Calculated properties

Compound & Space group & Case & Functional & Result \\
\hline
ordered Hf₀.₅Ti₀.₅As₀.₅P₀.₅ & P6₃mc & neutral V_{As} defect, 32-atom supercell & DFT (r2SCAN) & density of states within about 0.4 eV of the Fermi level 0.422 states/eV per atom \\
BaInTaO5 & - & (110) film, about 11 Å thick (on the ordered crystal's own axes), with Pb for the outermost Ba & DFT (PBEsol) & electron affinity 3.63 eV \\
BeAg2SnTe2S2 & C2 & - & DFT (r2SCAN) & formation energy -0.37 eV/atom \\
Ti3GaC & C2/m & (110) surface, 8.9 Å film & DFT (r2SCAN) & mean distance to the nearest neighbour 2.133 Å; distance between the film's outermost nuclei 8.037 Å; shortest distance between two atoms 1.970 Å \\
NbMo₃ & R3̄m & - & optB88-vdW & density of states within about 0.2 eV of the Fermi level 0.524 states/eV per atom; mean Fermi velocity 7.308 10⁵ m/s \\
Al₂C & P6₃/mmc & - & MS-B86bl & calculated band gap 0.00 eV \\
CrSbSe & P2₁3 & - & PBEsol+DMFT & largest lasting moment of a d shell in the paramagnet 3.519 μB; largest instantaneous moment of a d shell 3.711 μB \\
MoSi2-type Au₂Al & - & Co_{Al} defect, 1 out of 9 & DFT (r2SCAN) & lattice constant a 3.300 Å; lattice constant c 8.981 Å; mean distance from the doped site to its 14 nearest neighbours 2.923 Å; change in volume per atom -0.444 % \\
Mg2Ag2In & - & (100) film, about 8 Å thick (on the ordered crystal's own axes), with Au for the outermost Ag & SCAN+rVV10 & density of states within about 0.2 eV of the Fermi level 0.368 states/eV per atom \\
RbK₂SnSb₃ & Cm & (010) slab, 8.6 Å thin film & DFT (PBEsol) & electron affinity 3.26 eV \\
NbFeIrNi & Pmmm & - & DFT (r2SCAN) & lattice constant a 3.749 Å; lattice constant b 3.779 Å; lattice constant c 3.781 Å \\
AuCu4 & I4/mmm & - & PET-OMat-S (machine-learned potential) & formation energy 0.00 eV/atom \\